First-principles data

| crystal | symmetry | system | method | result |
|---|---|---|---|---|
| Al$_{2}$Ga$_{3}$InP$_{6}$ | R3, no. 146 | +0.5% strain applied along the [1$\bar{1}$00] axis | PBEsol | lattice constant a 6.760 Å; lattice constant c 19.23 Å; density 3.702 g/cm³; mean distance to the nearest neighbour 2.373 Å; shortest distance from Ga to its first shell of neighbours 2.364 Å; longest distance from Ga to its first shell of neighbours 2.394 Å |
| Pd$_{2}$CoFe$_{9}$ | P4/mmm, no. 123 | - | PET-OMat-S (machine-learned potential) | volume 12.5 Å³ per atom |
| LiNiTaO4 | C2 | - | PBE+U | volume 11.4 Å³ per atom |
| BiAs5Se2Te7 | - | sheet | r2SCAN | mean electron effective mass 0.15 electron masses |
| TiSi$_{2}$O$_{6}$ | C2, no. 5 | biaxially strained by -1.5% in the (001) plane | RPBE | hole mass (harmonic mean over directions) 2.829 m_e; energy relative to the unstrained cell 1.429 meV/atom; mean in-plane stress, positive in tension -1.012 GPa |
| ordered Hf$_{0.6}$Zr$_{0.4}$C | R$\bar{3}$m, no. 166 | -1% strain applied along the [0001] axis | PBE | density of states within about 0.2 eV of the Fermi level 0.140 states/eV per atom; energy relative to the unstrained cell 1.671 meV/atom; uniaxial stress, positive in tension -4.199 GPa |
| ReWS$_{4}$ | - | 2D slab | PBEsol+SOC | work function 4.21 eV |
| Ti2C | R-3m | - | r2SCAN | density of states within about 0.2 eV of the Fermi level 0.633 states/eV per atom; mean Fermi velocity 2.990 10⁵ m/s |
| ordered Hg$_{0.5}$Zn$_{0.5}$Cl$_{2}$ | - | 2D slab, +3% in-plane uniaxial strain perpendicular to the shortest lattice vector, other dimensions fixed | MACE-MPA-0+D3(BJ) (machine-learned potential) | energy relative to the unstrained cell 3.130 meV/atom; uniaxial stress, positive in tension 0.765 N/m |
| Zn$_{2}$AuSbO$_{4}$ | P2/m, no. 10 | - | RPBE | volume 15.1 Å³ per atom |
| ordered CsAlBr$_{1.5}$Cl$_{1.5}$ | Fmm2, no. 42 | - | HSE06@PBE | calculated band gap 2.01 eV |
| AgLi$_{2}$H$_{3}$ | C2/m, no. 12 | - | SevenNet-0+D3(BJ) (machine-learned potential) | shear modulus (Hill average) 28.06 GPa; Young's modulus (Hill average) 74.13 GPa; Poisson's ratio (Hill average) 0.321; longitudinal speed of sound in a polycrystal 4.984 km/s; transverse speed of sound in a polycrystal 2.558 km/s; elastic Debye temperature 425.6 K |